First-principles data

1. CaY2In9 (P4/mmm), neutral interstitial oxygen atom, 24-atom cell: r²SCAN+rVV10 mean density of states in a window of roughly ±0.4 eV centred on EF 0.382 states/eV per atom
2. Cs2TlSb (P2_1/m), (010) surface plane, 7.1 Å film: MS0 E_vac − E_VBM 2.26 eV
3. Tl2MoO4 (C2), vanadium replacing molybdenum, 1 in 4: GGA-PBEsol total spin magnetic moment of the cell 1 μ_B, largest on-site spin moment 0.224 μ_B
4. A15 Nb3Ge, rhodium replacing germanium, 12.5% Rh: GGA-PBEsol mean density of states in a window of roughly ±0.4 eV centred on EF 0.987 states/eV per atom
5. Sr2UCu2S5 (C2/m), (010) surface plane, 3.9 Å film: HSE E_vac − E_CBM 2.40 eV
6. glaserite K1.5Na0.5SO4, neutral sulfur vacancy defect, 28-atom cell: GGA-PBEsol total spin magnetic moment of the cell 6 μ_B, largest on-site spin moment 1.351 μ_B
7. IrPTe, (100) film, about 10 Å thick (on the ordered crystal's own axes), with S for the outermost Te: r²SCAN work function 5.01 eV
8. BaAu2GaSi (Cmme), nickel replacing gold (4-fold site), 1 in 12: BEEF-vdW (remark: doubtful: it includes the strain energy of another functional's geometry) ΔE_sub 0.11 eV
9. ordered Mg0.5Cd0.5Se0.5Te0.5 (I2_12_12_1), aluminum replacing magnesium, 25% Al: r²SCAN lattice parameter a 6.351 angstrom, lattice parameter b 6.349 angstrom, lattice parameter c 12.22 angstrom, ⟨dNN⟩ (dopant site, 4-fold coordination) 2.540 angstrom, relative change in volume per atom -0.216 %
10. Cd5ZnS4Se2 (Cm), neutral Cd vacancy (site 4 of 5), 24-atom cell, from the pure elements: HSE (remark: doubtful: it includes the strain energy of another functional's geometry) energy of formation 4.72 eV
11. LiRuF6 (P312), neutral fluorine vacancy defect, 24-atom cell: r²SCAN average outward movement of the atoms coordinating the defect site 0.199 angstrom, largest host-atom relaxation distance 0.306 angstrom
12. LaCuGe2 (Cmcm), (001) surface plane, 6.3 Å film: r²SCAN average distance from each atom to its closest neighbor 2.661 angstrom, geometric slab thickness excluding atomic radii 4.576 angstrom, minimum nearest-neighbour distance 2.412 angstrom
13. Co3Ni (I4/mmm): r²SCAN longitudinal wave velocity of the polycrystalline aggregate 6.215 km s⁻¹, transverse acoustic velocity vT in polycrystalline form 3.345 km s⁻¹, Debye temperature from elastic constants 504.7 K
14. Ge7Si4C3 (R3m), neutral silicon vacancy defect (site 4 of 4), 42-atom cell: HSE mean density of states in a window of roughly ±0.4 eV centred on EF 0.117 states/eV per atom
15. LaCoC2 (Cc), (010) surface plane, 8.1 Å film: MACE-MPA-0 (machine-learned potential) surface energy σ 1.29 J m⁻²
16. La2Pd4ZnAl3 (C222): r²SCAN (remark: doubtful: a reported test of magnetic order or of stability may not show what is said of it) lattice parameter a 6.077 angstrom, lattice parameter b 6.447 angstrom
17. TaVPd6 (P4/mmm), hafnium replacing tantalum, 1 in 4: r²SCAN+rVV10 (remark: doubtful: the average over energy may be far from the value at the Fermi level itself, and can even change the other way) spin polarization near the Fermi level 69.86 %
18. Hg2Zn4S3Se3 (P3m1), bismuth replacing mercury (site 2 of 2), 1 in 8: BEEF-vdW calculated maximum gap around the Fermi energy 0.516 eV, calculated gap between the highest occupied and lowest unoccupied levels 0.000 eV
19. Al3B3P4As2 (P3m1), neutral arsenic vacancy defect (4-fold site), 48-atom cell, from the pure elements: PBEsol+D3(BJ) (remark: doubtful: it includes the strain energy of another functional's geometry) energy of formation 1.79 eV
20. Zr3IrRhAuZn3 (P3), neutral rhodium on the zirconium site, 27-atom cell: v2-sregTM mean density of states in a window of roughly ±0.4 eV centred on EF 0.584 states/eV per atom
21. Y2CrMnO6 (P21/c), (010) surface, 5.6 Å film: HSEsol (remark: not the ground state) E_vac − E_VBM 5.75 eV
22. CuNiZn2Ge (P2/m): r²SCAN+rVV10 heat of formation -0.12 eV atom⁻¹
23. Co2Cu5 (C2/m): HSE (remark: doubtful: the cells may be in different spin or electronic states, so their differences needn't come from the stated change) mean density of states in a window of roughly ±0.2 eV centred on EF 0.283 states/eV per atom, spin polarization near the Fermi level -23.00 %, largest on-site spin moment 2.037 μ_B
24. RuZn4 (I4/m), cadmium replacing zinc, 1 in 20: MACE-MPA-0 (machine-learned potential) ΔE_sub 0.53 eV
25. Zr2NbCN2 (I4/mmm): r²SCAN lattice parameter a 3.209 angstrom, lattice parameter c 13.81 angstrom, mass density 7.365 g/cm3, average distance from each atom to its closest neighbor 2.250 angstrom, minimum nearest-neighbour distance 2.229 angstrom
26. InGa5Sb6 (R3), arsenic replacing antimony (site 4 of 4), 1 in 24: r²SCAN lattice parameter a 7.544 angstrom, lattice parameter c 21.56 angstrom, ⟨dNN⟩ (dopant site, 4-fold coordination) 2.537 angstrom, relative change in volume per atom -0.919 %
27. Ta5Mo4Pt (P4/mmm): GGA-PBEsol lowest optical-branch frequency at the BZ center (negative for an imaginary mode) 42.68 cm⁻¹
28. Ca4Ru2CoIrSn8 (Cm): optB88-vdW calculated energy gap 0.00 eV
29. Sc3RhNi2Sn3 (P-62m), (10-10) surface plane, 18.8 Å film: HSE calculated energy gap 0.00 eV
30. Ba2HfO4 (I4/mmm), (001) surface plane, 20.0 Å film: GGA-PBEsol (remark: doubtful) calculated energy gap 2.77 eV
31. Ba2YB2O6Cl (P2_1/m), strontium replacing yttrium, 1 in 4: PET-OMat-S (machine-learned potential) ΔE_sub 2.95 eV
32. Ru2Co3, (100) film, about 11 Å thick ({211} on the underlying cubic axes): GGA-PBEsol (remark: doubtful) work function 4.80 eV